formula  case  method  remark  total ionization cross section at an incident electron energy of 50 eV [Å²]  total ionization cross section at an incident electron energy of 70 eV [Å²]  total ionization cross section at an incident electron energy of 100 eV [Å²]  total ionization cross section at an incident electron energy of 200 eV [Å²]  total ionization cross section at an incident electron energy of 500 eV [Å²]  total ionization cross section at an incident electron energy of 1000 eV [Å²]
gaseous RuCpEt  name: (cyclopentadienyl)(ethyl)ruthenium  binary-encounter-Bethe (BEB) theory on Hartree-Fock orbitals with an ωB97M-V threshold  not checked against measurements; Hartree-Fock's electronic state may differ from DFT's  21.6  22.7  22.1  17.6  10.3  6.28
gaseous W(CO)2  name: dicarbonyltungsten  binary-encounter-Bethe (BEB) theory on Hartree-Fock orbitals with an ωB97M-V threshold  not checked against measurements; Hartree-Fock's electronic state may differ from DFT's  10.9  11.6  11.3  9.24  5.57  3.41
gaseous Ag(PH3)  name: (phosphine)silver  binary-encounter-Bethe (BEB) theory on Hartree-Fock orbitals with an ωB97M-V threshold  not checked against measurements; Hartree-Fock's electronic state may differ from DFT's  9.93  10.1  9.67  7.67  4.58  2.81
gaseous FeCpMe(CO)  name: carbonyl(cyclopentadienyl)(methyl)iron  binary-encounter-Bethe (BEB) theory on Hartree-Fock orbitals with an ωB97M-V threshold  not checked against measurements; Hartree-Fock's electronic state may differ from DFT's  17.2  18.6  18.6  15.4  9.47  5.86
gaseous SiH2(OEt)  name: ethoxodihydridosilicon  binary-encounter-Bethe (BEB) theory on Hartree-Fock orbitals with an ωB97M-V threshold  not checked against measurements  9.91  10.5  10.3  8.13  4.77  2.89
gaseous Ni(CO)2(py)  name: dicarbonyl(pyridine)nickel  binary-encounter-Bethe (BEB) theory on Hartree-Fock orbitals with an ωB97M-V threshold  not checked against measurements; its ionization threshold is unsure; Hartree-Fock's electronic state may differ from DFT's  16.9  18.9  19.4  16.9  10.8  6.83
gaseous Al(tBu)  name: (tert-butyl)aluminium  binary-encounter-Bethe (BEB) theory on Hartree-Fock orbitals with an ωB97M-V threshold  not checked against measurements  14.5  14.8  14.0  10.7  6.07  3.63
gaseous TeMe2  name: dimethyltellurium  binary-encounter-Bethe (BEB) theory on Hartree-Fock orbitals with an ωB97M-V threshold  not checked against measurements  11.4  11.4  10.7  7.99  4.48  2.67
gaseous BH2(PH3)  name: dihydrido(phosphine)boron  binary-encounter-Bethe (BEB) theory on Hartree-Fock orbitals with an ωB97M-V threshold  not checked against measurements  7.66  7.72  7.19  5.34  2.98  1.77
gaseous SiHEt2  name: diethylhydridosilicon  binary-encounter-Bethe (BEB) theory on Hartree-Fock orbitals with an ωB97M-V threshold  not checked against measurements  14.4  15.0  14.3  11.1  6.35  3.81
gaseous TaEt  name: ethyltantalum  binary-encounter-Bethe (BEB) theory on Hartree-Fock orbitals with an ωB97M-V threshold  not checked against measurements; Hartree-Fock's electronic state may differ from DFT's  11.7  11.8  11.1  8.45  4.84  2.90
gaseous LaBr2  name: lanthanum dibromide  binary-encounter-Bethe (BEB) theory on Hartree-Fock orbitals with an ωB97M-V threshold  not checked against measurements; Hartree-Fock's electronic state may differ from DFT's  14.5  14.3  13.1  9.66  5.36  3.17
gaseous BMe2(AsH3)  name: (arsine)dimethylboron  binary-encounter-Bethe (BEB) theory on Hartree-Fock orbitals with an ωB97M-V threshold  not checked against measurements  13.5  13.8  13.0  9.81  5.54  3.31
gaseous CoCp(CO)(N2)  name: carbonyl(cyclopentadienyl)(dinitrogen)cobalt  binary-encounter-Bethe (BEB) theory on Hartree-Fock orbitals with an ωB97M-V threshold  not checked against measurements; its ionization threshold is unsure; Hartree-Fock's electronic state may differ from DFT's; a ground state's spin is unsure  16.5  18.2  18.5  15.7  9.88  6.18
gaseous Ir(acac)(cod)  name: (acetylacetonato)(1,5-cyclooctadiene)iridium  binary-encounter-Bethe (BEB) theory on Hartree-Fock orbitals with an ωB97M-V threshold  not checked against measurements; Hartree-Fock's electronic state may differ from DFT's  37.2  39.7  39.0  31.4  18.6  11.3
gaseous Hf(NEt2)4  name: tetrakis(diethylamido)hafnium  binary-encounter-Bethe (BEB) theory on Hartree-Fock orbitals with an ωB97M-V threshold  not checked against measurements; Hartree-Fock's electronic state may differ from DFT's  51.8  55.3  54.2  43.2  25.4  15.4